Computed values

Compound	Space group	Theory	E_mix (ref. TaB2 and WB2, both P6/mmm) [meV per atom]
Ta2WB6	R-3m	RPA@r2SCAN	0.589